formula & space group & system & theory & remark & result \\
\hline
one Ga atom on free-standing monolayer h-BN with a four-atom hole (one N and its three neighbours) whose 6 rim atoms are replaced by O & - & - & rev-vdW-DF2 on r2SCAN+rVV10 geometries & not checked against measurements & out-of-plane migration barrier through the layer from the landing site 0.44 eV \\
an O vacancy near the interface of HfO2 on Si(001) & - & 2.7 Å into the amorphous HfO2 from interface 1, the upper (001) face of Si against HfO2, at a site bonded to 3 Hf & HSE06 & one site in one model; one charge is only metastable; a nearby site is lower; a lower state of another sort isn't counted; not converged with the cell's size; a lower structure may be missing; this method missed its lab check; includes rebonding & unrelaxed charge transition level (+1 → +2, initial-state geometry) with respect to the valence band top of Si 0.46 eV; lattice relaxation energy following the vertical +1 → +2 transition 1.17 eV; offset ΔQ of the potential energy minima in the configuration coordinate diagram, +2/+1 15.3 amu^½ Å \\
non-crystalline In–Ga–Zn oxide with [In]:[Ga]:[Zn] = 1:3:2 & - & O atom (bonded to 1 In and 2 Zn; 3.05 Å from the defect) at an O vacancy (charge +2; the missing O was bonded to 1 In, 1 Ga and 1 Zn; nearest metals Zn at 2.4 Å, In at 2.9 Å, Ga at 3.2 Å, Ga at 3.3 Å and Ga at 3.4 Å) & LAK on r2SCAN geometries & such values missed their lab check; a learned potential made the glass & nuclear quadrupole coupling constant C_Q of ¹⁷O 3.99 MHz \\
Li$_2$Tl & Cmcm & r2SCAN structure, axes a < c < b & LAK + Boltzmann transport with a constant mean free path & the same calculation in r2SCAN missed its lab check & n$_H$(295 K) from the magnitude of the mean Hall coefficient 3.38 ×10²² cm⁻³; Hall mobility per nm of mean free path at 295 K 1.28 cm2/V·s \\
Al substituting for Cu at the metastable form of the coincidence interface of Al-terminated θ-CuAl2(001) with N-terminated WC-type TaN(0001) & - & one antisite atom per 1.08 nm², matched at 3:15 surface cells, rotated by 15°, TaN strained by 0.1% and -3.7% & r2SCAN & not checked against measurements; an idealized interface, with no sites tried inside the TaN; the clean interface may be only metastable; a lower structure may exist & solute segregation energy to the energetically preferred site from a substitutional site in bulk CuAl$_2$ (negative if bound) -0.90 eV \\
gaseous BeI2 & - & name: beryllium diiodide & B2GP-PLYP-D3(BJ)//ωB97X-D3(BJ) & not checked against measurements & ionization energy without geometry relaxation 9.73 eV; AIE 9.77 eV; EA (adiabatic) 0.66 eV; anion vertical electron detachment energy (VEDE) 1.61 eV \\
glassy AlOF & - & ligand transfer F* + SiHCl(CH3)2 → Cl* + SiHF(CH3)2, which hands Cl to a top Al atom (originally bonded to 4 F and 2 O), 1.39 nm² cell & HSE06-D3(BJ)//r2SCAN+rVV10 & r2SCAN+rVV10 missed its lab check on barriers; one site of one small amorphous model; the starting site has a lower form & forward activation barrier starting from the adsorbed reactant 1.23 eV; transition-state energy vs. reactants at infinite separation 0.37 eV; reverse activation energy from the adsorbed products 1.63 eV; overall energy barrier, desorption included (largest energy rise from any state to any later state) 1.23 eV \\
SiMe2Cl2 adsorbed on hydroxylated monoclinic HfO2(-111), with 2.3 terminal OH and 2.3 bridging OH per nm² & - & coverage 0.76 per nm², intact & rev-vdW-DF2//r2SCAN+rVV10 & not checked against measurements; partly dissociated, with a bond stretched by over 18%; at best metastable, as a reacted form is lower in r2SCAN+rVV10 & E$_{ad}$ (negative values indicate attraction to the surface) -0.92 eV \\
magnesium oxide & Fm-3m & recoiling O atom, bonded to 6 Mg, 184-atom cell at 0 K, kicked about 3° off [110], 44° from pointing at a bonded neighbour, on a line that passes 0.2 Å from the O atom 3.0 Å ahead & r2SCAN molecular dynamics & this method missed its lab check in oxides; from the kinematics of one head-on collision with a free atom & threshold Xe ion energy for any lasting displacement damage 50.9 eV; knock-on threshold E$_{th}$ (incident electron energy, any stable defect) 128 keV \\
gas-phase dissociative ionization e⁻ + GeH(OMe)2 → Ge(OMe)2⁺ (rearranged) + H + 2 e⁻ & - & - & B2GP-PLYP-D3(BJ)//ωB97X-D3(BJ) & not checked against measurements & thermodynamic energy threshold E$_{thr}$ at 0 K 9.92 eV \\
the gas-phase insertion MoH2Cp2 + SiCl2 → MoH(SiHCl2)Cp2 & - & - & PBE0-D3(BJ)//ωB97X-D3(BJ) & the same calculation in ωB97M-V missed its lab check on transition metals' reaction enthalpies & Δ$_r$H(298 K) -228.5 kJ/mol \\
H/Si(100)-(2×1) (1 ML, one H per dimer atom) & - & surface Si atom (bonded to 3 Si, and to O of the adsorbate; level with the adsorbate-free surface's top heavy atom) beside reacted butanal (turned into C4H9O (with H from the slab, on Si)), coverage 0.85 per nm² & HSE06 ΔSCF on r2SCAN+rVV10 geometries & other products may be lower & Si 2p3/2 core ionization energy (relative to the vacuum level of the surface with no adsorbate, calibrated using one experimental peak) 104.74 eV; ΔE$_B$(Si 2p3/2) relative to the substrate line 0.83 eV \\
cluster of 6 Al atoms on adsorbate-free Ge(100) in the p(2×2) buckled-dimer reconstruction & - & lowest form found, unreacted with the surface & HSE06+D3(BJ)//r2SCAN+rVV10 & the same calculation in r2SCAN+rVV10 missed its lab check; may include a change of the surface itself; a larger cell may hold a lower, longer shape; the flat form isn't level & cluster binding energy per atom vs. separated adatoms on the surface (positive = bound) 0.58 eV; average binding energy per atom of the supported cluster, free-atom reference (positive = bound) 3.43 eV; energy to split into supported clusters of 4 and 2 atoms 0.05 eV \\
gas-phase dissociative electron attachment e⁻ + BMe(OiPr) → B(OiPr) + CH3⁻ & - & - & r2SCAN-D4//ωB97X-D3(BJ) & not checked against measurements & thermodynamic energy threshold E$_{thr}$ at 0 K 2.68 eV \\
bare W(110) as against amorphous Ta$_2$O$_5$ with 4.7 × 10¹⁴ OH/cm² & - & initial uptake of tetrakis(dimethylamido)hafnium after the inhibitor aniline (100 Pa; a layer with a one-molecule gap in each cell wherever it stays), precursor at 10 Pa & transition-state theory on rev-vdW-DF2//r2SCAN+rVV10 (no better than guessing on published processes) & this method missed its lab check on sticking probabilities; first steps on ideal surfaces, not a film's selectivity; one patch of a glass that a learned potential made; the slab has a lower form; this approach missed its lab check on selectivity; uptake on Ta2O5 is rough; uptake on W(110) may be too high & log10 of the uptake selectivity for W(110) over Ta$_2$O$_5$ (ratio of rates) at 150 °C 7.7; log10 of the uptake selectivity for W(110) over Ta$_2$O$_5$ (ratio of rates) at 250 °C 8.3; log10 of the uptake selectivity for W(110) over Ta$_2$O$_5$ (ratio of rates) at 350 °C 8.7 \\
Cl dopant at the O site of amorphous Ga-Zn-O with cation ratio Ga:Zn = 1:5 & - & charge -1, as a chloride ion, with two electrons trapped near it, with Cl bonded to Zn at 2.31 Å, Zn at 2.31 Å, Zn at 2.43 Å, Zn at 2.72 Å & r2SCAN & a learned potential made the glass; in a larger cell the conduction band may take its electrons; the ion has left its site, so it's more like an interstitial near a neutral vacancy & maximum harmonic wavenumber ν̃_max of the defect atoms, host held fixed 278 cm^-1; Bader charge on that Cl atom -0.66 e \\
Al substituting for Sc at the asymmetric 35.4° grain boundary (1 -4 1)/(-11 -4 5) (Σ27) in L12 Al3Sc & - & lowest arrangement found, 0.94 antisite atoms per nm² & r2SCAN & not checked against measurements & total segregation energy divided by the number of antisite atoms (from substitutional sites in bulk Al$_3$Sc, negative if bound) -1.76 eV \\
sodium–palladium neutral-atom pair in isolation & - & lowest electronic state found, classical scattering by the repulsive part of the potential, by centre-of-mass energy & scalar-relativistic Hartree-Fock & not checked against measurements & σ$_{MT}$(E = 100 eV) 3.44 Å²; σ$_{MT}$(E = 300 eV) 2.02 Å²; σ$_{MT}$(E = 1000 eV) 1.00 Å²; σ$_{MT}$(E = 3000 eV) 0.474 Å² \\
the gas-phase reaction SiF3(O2CH) → SiF3 + O2CH & - & - & a collision-limit estimate on r2SCAN-D4//PBE0-D3(BJ) & not checked against measurements & log10 of an upper bound on the high-pressure rate constant in s⁻¹ at 200 °C -33.1; log10 of an upper bound on the high-pressure rate constant in s⁻¹ at 300 °C -24.0; log10 of an upper bound on the high-pressure rate constant in s⁻¹ at 400 °C -17.6 \\
gaseous Mo(O)H & - & name: hydridooxomolybdenum & B2GP-PLYP-D3(BJ)//ωB97X-D3(BJ) & not checked against measurements & ionization energy without geometry relaxation 7.98 eV; AIE 7.78 eV \\
aqueous [CeF6]³⁻ ion & - & S = 1/2 state in an octahedral environment & B3LYP-D4/C-PCM with no outer waters & - & d(Ce–F) 2.335 Å \\
non-crystalline In–Ga–Zn oxide with [In]:[Ga]:[Zn] = 4:2:3 & - & O atom (bonded to 2 In and 1 Zn at 1.87 to 2.12 Å), defect-free, quenched sample 6 & r2SCAN with semicore states & such values missed their lab check; a learned potential made the glass & nuclear quadrupole coupling constant C_Q of ¹⁷O 4.68 MHz \\
an antiparallel bilayer of ZrS2 on GaSe midway between AbbA BaC and AbbA CbA stacking & - & sites lettered from the bottom, anions in capitals, strained to a common lattice & optB86b-vdW & not checked against measurements & electrostatic potential of the top vacuum region relative to the bottom one -89.4 mV \\
adsorbed CF$_3$COOH on the distorted bare c-TaN(100) surface & - & coverage 0.65 per nm², intact & r2SCAN+rVV10 & the thin slab distorts; the surface is metastable, as it has a lower form & adsorption-induced deformation energy of the surface 0.96 eV; E$_{def}$(adsorbate) 3.60 eV; adsorbate-surface interaction energy relative to the deformed fragments -7.22 eV; dispersion component of the adsorption energy from the nonlocal correlation functional -0.41 eV \\